Computed values

In on Ga's site next to a vacancy of N in wurtzite GaN (space group P63mc) (net spin 0 μB at charge +1 and 1 μB at charge 0) was studied in HISS (remark: this method missed its lab check), where its (+1/0) defect level above the top of the valence band equals 3.55 eV and its (+1/0) defect level below the bottom of the conduction band equals 0.51 eV.

the N_O defect in a-In-Zn-O (In/Zn = 5/1) (O site originally coordinated by three In atoms at 2.09, 2.14 and 2.19 Å) was studied in r2SCAN meta-GGA (remark: a learned potential made the glass; not checked against measurements, and a related check on crystals missed; one site in one model), where its (+1/-1) defect level above the top of the valence band equals 1.07 eV.

Within dielectric-dependent range-separated hybrid r2SCAN, sulfur interstitial embedded in the layer of an unsupported 1T-PtS2 monolayer (remark: the same atoms are lower as another defect; such values missed their lab check) is found to have a (+2/+1) defect level above the top of the valence band of -0.04 eV, a (+2/+1) defect level below the bottom of the conduction band of 3.20 eV, an ε(+2/+1) vs. vacuum of -7.30 eV, a (+1/0) defect level above the top of the valence band of 1.08 eV, a (+1/0) defect level below the bottom of the conduction band of 2.08 eV and an ε(+1/0) vs. vacuum of -6.18 eV.

Si on Sn's site in alpha-SnO (space group P4/nmm) was studied in HSE06 hybrid DFT (remark: an unsure finite-size correction; a less sure level; a charge may not be stable; this method missed its lab check), where its (+2/+1) defect level above the top of the valence band equals 0.19 eV, its (+2/+1) defect level below the bottom of the conduction band equals 0.16 eV, its (+1/0) defect level above the top of the valence band equals 0.24 eV and its (+1/0) defect level below the bottom of the conduction band equals 0.11 eV.

Within HSE06 hybrid DFT, a-In-Ga-O (In:Ga = 1:1) containing an O_i defect (at a site where it rests at charge 0 as a peroxide ion, with O bonded to Ga at 1.97 Å, In at 2.23 Å, In at 2.53 Å, and O bonded to Ga at 1.85 Å, In at 2.34 Å) (remark: a learned potential made the glass; not checked against measurements, and a related check on crystals missed; one site in one model) is found to have a (0/-2) defect level above the top of the valence band of 1.49 eV.

Mo_Zr defect in a free-standing 1T-ZrS2 monolayer was studied in r2SCAN+rVV10 with spin–orbit coupling (remark: such values missed their lab check), where its (+2/+1) defect level above the top of the valence band equals -0.06 eV, its (+2/+1) defect level below the bottom of the conduction band equals 1.56 eV, its ε(+2/+1) vs. vacuum equals -6.82 eV, its (+1/0) defect level above the top of the valence band equals 0.29 eV, its (+1/0) defect level below the bottom of the conduction band equals 1.20 eV and its ε(+1/0) vs. vacuum equals -6.47 eV.

Within r2SCAN+rVV10 on r2SCAN geometries, an extra Ru atom in fluorosilicate glass (SiOF) with 7% F (energetically preferred site of each cell, arithmetic mean over cells) (remark: not checked against measurements; the glass is a bond-switching model) is found to have a (+2/+1) defect level above the top of the valence band of 1.37 eV, a (+1/0) defect level above the top of the valence band of 3.72 eV and a (0/-1) defect level above the top of the valence band of 4.68 eV.

Within DD-r2SCAN, a substitutional niobium impurity (NbGe) in α-Ge (net spin moment: 1 μB for charge 0, 2 μB for charge -1) is found to have a (0/-1) defect level above the top of the valence band of 0.08 eV and a (0/-1) defect level below the bottom of the conduction band of 0.62 eV.

vanadium on W's site beside C on S's site in free-standing monolayer 2H-WS2 was studied in HSE06 hybrid DFT (remark: such values missed their lab check), where its (+1/0) defect level above the top of the valence band equals -0.03 eV, its (+1/0) defect level below the bottom of the conduction band equals 2.40 eV, its ε(+1/0) vs. vacuum equals -6.15 eV, its (0/-1) defect level above the top of the valence band equals 0.99 eV, its (0/-1) defect level below the bottom of the conduction band equals 1.38 eV and its ε(0/-1) vs. vacuum equals -5.13 eV.

an adatom of Sn on free-standing monolayer 1T-SnS2 was studied in dielectric-dependent range-separated hybrid r2SCAN (remark: such values missed their lab check), where its (+2/+1) defect level above the top of the valence band equals 1.81 eV, its (+2/+1) defect level below the bottom of the conduction band equals 1.77 eV and its ε(+2/+1) vs. vacuum equals -6.21 eV.

a vacancy of S beside a vacancy of S in the same plane in free-standing monolayer WSSe (Janus 2H) was studied in r2SCAN+rVV10 with spin–orbit coupling (remark: such values missed their lab check), where its (0/-1) defect level above the top of the valence band equals 1.39 eV, its (0/-1) defect level below the bottom of the conduction band equals 0.19 eV and its ε(0/-1) vs. vacuum equals -4.04 eV.

Pb_i in amorphous Si3N4 (energetically preferred site of each cell, arithmetic mean over cells) was studied in PBEsol on r2SCAN geometries (remark: not checked against measurements; a learned potential made the glass; the guest binds to a flaw of the glass in some cells), where its (+2/0) defect level above the top of the valence band equals 1.04 eV.

Within HSE06 hybrid DFT, a silver interstitial defect (Ag_i) in beta-Si3N4 (lowest-energy structure taken separately for each charge) (remark: not checked against measurements) is found to have a (+1/0) defect level above the top of the valence band of 4.49 eV, a pressure coefficient of ε(+1/0) − E_V of 5 meV/GPa and a pressure derivative of the (+1/0) level depth below the conduction-band minimum of 8 meV/GPa.

Potassium on the gallium site (KGa) in zinc blende GaAs was studied in G₀W₀@r2SCAN + r2SCAN relaxation energies (remark: not converged with the cell's size; spin-orbit coupling matters here, and is left out; not checked against measurements), where its (0/-1) defect level above the top of the valence band equals 0.60 eV.

Niobium on the gallium site (NbGa) in GaInZnO4 (space group R3m) was studied in DD-RSH-CAM (remark: less sure for a partly filled d or f shell; the host's gap may be too wide), where its (+2/+1) defect level above the top of the valence band equals 4.13 eV and its (+2/+1) defect level below the bottom of the conduction band equals 0.33 eV.

Within DD-RSH-CAM, bismuth on the indium site (BiIn) in zinc blende InP (space group F-43m) (remark: spin-orbit coupling matters here, and is left out) is found to have a (+2/+1) defect level above the top of the valence band of 0.40 eV, a (+2/+1) defect level below the bottom of the conduction band of 1.05 eV, a (+1/0) defect level above the top of the valence band of 0.87 eV and a (+1/0) defect level below the bottom of the conduction band of 0.58 eV.

A palladium interstitial defect (Pd_i) in B4 ZnO was studied in r2SCAN with HSE06 band edges (remark: a lower state may be missing; less sure for a partly filled d or f shell; a charge may not be stable; an unsure finite-size correction; the host's gap may be too narrow), where its (+3/+2) defect level above the top of the valence band equals 0.19 eV and its (+3/+2) defect level below the bottom of the conduction band equals 2.35 eV.

Within rev-vdW-DF2, C_i (intralayer) in free-standing monolayer 2H-MoTe2 (remark: such values missed their lab check) is found to have a (+2/+1) defect level above the top of the valence band of -0.27 eV, a (+2/+1) defect level below the bottom of the conduction band of 1.37 eV, an ε(+2/+1) vs. vacuum of -5.35 eV, a (+1/0) defect level above the top of the valence band of 0.03 eV, a (+1/0) defect level below the bottom of the conduction band of 1.08 eV and an ε(+1/0) vs. vacuum of -5.05 eV.

Interstitial Ru in YAG (Y3Al5O12) (space group Ia-3d) was studied in r2SCAN with HSE06 band edges (remark: a lower state may be missing; less sure for a partly filled d or f shell; an unsure finite-size correction; the host's gap may be too narrow), where its (+5/+4) defect level above the top of the valence band equals 0.92 eV, its (+5/+4) defect level below the bottom of the conduction band equals 5.34 eV, its (+4/+3) defect level above the top of the valence band equals 1.44 eV, its (+4/+3) defect level below the bottom of the conduction band equals 4.81 eV, its (+3/+2) defect level above the top of the valence band equals 2.54 eV and its (+3/+2) defect level below the bottom of the conduction band equals 3.71 eV.

Vanadium on the silicon site in β-SiC was studied in HSE06 hybrid DFT (remark: less sure for a partly filled d or f shell; a lower state may be missing; this method missed its lab check), where its (+1/0) defect level above the top of the valence band equals 1.20 eV, its (+1/0) defect level below the bottom of the conduction band equals 1.03 eV, its (0/-1) defect level above the top of the valence band equals 2.06 eV and its (0/-1) defect level below the bottom of the conduction band equals 0.17 eV.

The hydrogen-chlorine pair (H_i–Cl_O) in Cu2O (space group Pn-3m) (lowest-energy structure taken separately for each charge) was studied in HSEsol (remark: not checked against measurements), where its (0/-1) defect level above the top of the valence band equals 1.78 eV, its pressure coefficient of ε(0/-1) − E_V equals -60 meV/GPa and its pressure derivative of the (0/-1) level depth below the conduction-band minimum equals 83 meV/GPa.

Antimony on the germanium site (SbGe) in cristobalite-like GeSe2 (space group I-42d) was studied in G₀W₀@r2SCAN + r2SCAN+rVV10 relaxation energies (remark: a charge may not be stable; not converged with the cell's size; not checked against measurements), where its (+1/0) defect level above the top of the valence band equals 1.21 eV and its (0/-1) defect level above the top of the valence band equals 1.28 eV.

Within HSE06 hybrid DFT, the hydrogen-magnesium pair (H_i–Mg_Zr) in monoclinic ZrO2 (space group P2_1/c) (lowest-energy structure taken separately for each charge) (remark: the pair may not be bound; not checked against measurements) is found to have a (-1/-3) defect level above the top of the valence band of 4.61 eV, a pressure coefficient of ε(-1/-3) − E_V of 13 meV/GPa and a pressure derivative of the (-1/-3) level depth below the conduction-band minimum of -16 meV/GPa.

O_ad on free-standing ML MoSi2N4 was studied in r2SCAN+rVV10 with spin–orbit coupling (remark: such values missed their lab check), where its (+1/0) defect level above the top of the valence band equals -0.44 eV, its (+1/0) defect level below the bottom of the conduction band equals 2.34 eV, its ε(+1/0) vs. vacuum equals -5.91 eV, its (0/-1) defect level above the top of the valence band equals 0.48 eV, its (0/-1) defect level below the bottom of the conduction band equals 1.42 eV and its ε(0/-1) vs. vacuum equals -5.00 eV.

Ta on Y's site in cubic Y2O3 (space group Ia-3) (on the 24d site with 6 O neighbours at a mean 2.28 Å) was studied in HSE06 hybrid DFT (remark: spin-orbit coupling matters here, and is left out; less sure for a partly filled d or f shell; the carriers may be the host's own; a charge may not be stable; the host's gap may be too narrow), where its (0/-1) defect level above the top of the valence band equals 5.20 eV and its (0/-1) defect level below the bottom of the conduction band equals 0.46 eV.

a single Cl atom adsorbed on free-standing pentagonal PdS2 monolayer was studied in r2SCAN+rVV10 with spin–orbit coupling (remark: such values missed their lab check), where its (+1/0) defect level above the top of the valence band equals -0.25 eV, its (+1/0) defect level below the bottom of the conduction band equals 1.67 eV, its ε(+1/0) vs. vacuum equals -6.00 eV, its (0/-1) defect level above the top of the valence band equals 1.28 eV, its (0/-1) defect level below the bottom of the conduction band equals 0.13 eV and its ε(0/-1) vs. vacuum equals -4.46 eV.

Within DD-RSH-CAM, beryllium on the boron site (BeB) in Al7BN8 (space group Cm) (atomically ordered alloy) (remark: a lower state may be missing; a charge may not be stable; this method missed its lab check) is found to have a (+1/0) defect level above the top of the valence band of 0.00 eV and a (+1/0) defect level below the bottom of the conduction band of 5.91 eV.

Interstitial B in ScAl7N8 (space group Cm) (an ordered alloy) was studied in G₀W₀@r2SCAN + r2SCAN relaxation energies (remark: a lower state may be missing; a charge may not be stable; an unsure finite-size correction; the host's gap may be too narrow; not converged with the cell's size; not checked against measurements), where its (-2/-3) defect level above the top of the valence band equals 5.36 eV.

Within DD-PBE0 on r2SCAN geometries, a single interstitial Al atom in a-SiOCN:H with 11% H (energetically preferred site of each cell, arithmetic mean over cells) (remark: not checked against measurements; the glass is a bond-switching model) is found to have a (+3/+1) defect level above the top of the valence band of 2.03 eV and a (+1/0) defect level above the top of the valence band of 4.46 eV.

Within r2SCAN with HSE06 band edges, a silicon interstitial defect (Si_i) in cubic Sc2O3 (remark: a lower state may be missing; the host's gap may be too narrow) is found to have a (+2/0) defect level above the top of the valence band of 4.46 eV and a (+2/0) defect level below the bottom of the conduction band of 1.24 eV.

Chromium on the magnesium site (CrMg) in Al2MgO4 spinel was studied in r2SCAN with HSE06 band edges (remark: less sure for a partly filled d or f shell; a charge may not be stable; an unsure finite-size correction; the carriers may be the host's own; the host's gap may be too narrow; this method missed its lab check), where its (+4/+3) defect level above the top of the valence band equals 0.22 eV and its (+4/+3) defect level below the bottom of the conduction band equals 6.97 eV.

Within HSE06 (relaxed in HSE06), N on O's site in amorphous In-Zn oxide (In:Zn = 1:2) (at an O site originally bonded to Zn at 2.00 Å, In at 2.08 Å, Zn at 2.09 Å, In at 2.09 Å) (remark: a learned potential made the glass; not checked against measurements, and a related check on crystals missed; one site in one model; may include the glass's own relaxation) is found to have a (+1/-1) defect level above the top of the valence band of 1.78 eV.